## LaScIn₂ in Fm-3m, #225
r2SCAN results
In 5s PDOS per atom integrated over occupied states: 1.2
occupied In 5s band center relative to the Fermi level: -5.58 eV
In 5p PDOS per atom integrated over occupied states: 2.1
occupied In 5p band center relative to the Fermi level: -1.96 eV

## Ba₂AcNpS₆ in P2₁/c, #14
r2SCAN+rVV10 results
electric field gradient Vzz at Ba: -5.80 ×10²¹ V/m²
quadrupole asymmetry parameter for barium: 0.49
modulus of the barium nuclear quadrupole coupling e²Qq/h: 33.1 MHz
highest Ba NQR frequency: 17.2 MHz
electric field gradient Vzz at Ac: -4.88 ×10²¹ V/m²
quadrupole asymmetry parameter for actinium: 0.89

## PtIn₆Ge₂ in P-62m, #189
r2SCAN results
ε′(633 nm): -23
ε2 at 633 nm: 31

## SrCa₂SnTe₄ in P2/m, #10, Mössbauer signal from 119Sn nuclei
r2SCAN+rVV10 results
Sn isomer shift relative to CaSnO₃ or SnO₂: 3.84 mm/s
Sn quadrupole splitting: 0.07 mm/s
electric field gradient Vzz at Sn: -0.79 ×10²¹ V/m²
quadrupole asymmetry parameter for tin: 0.20

## C₁₂H₁₈Dy₂N₂NiO₂₀ in P-1, #2
r2SCAN+U+rVV10 results
B0: 25 GPa

## WMnPt₂ in P4/mmm, #123
r2SCAN results
reflectivity at 450 nm: 58 %
reflectivity at 550 nm: 57 %
reflectivity at 633 nm: 59 %
reflectivity at 650 nm: 60 %

## CeCd2 in P6/mmm
r2SCAN results
Ce 5d PDOS at EF (states/eV/Ce atom): 0.80
Ce 4f PDOS at EF (states/eV/Ce atom): 0.55
Cd 4d PDOS at EF (states/eV/Cd atom): 0.008

## Sc3TiPt12 in P4/mmm
r2SCAN results
Sc 3d PDOS per atom integrated over occupied states: 1.9
occupied Sc 3d band center relative to the Fermi level: -3.15 eV
Ti 3d PDOS per atom integrated over occupied states: 2.7
occupied Ti 3d band center relative to the Fermi level: -3.02 eV
Pt 5d PDOS per atom integrated over occupied states: 8.9
occupied Pt 5d band center relative to the Fermi level: -3.50 eV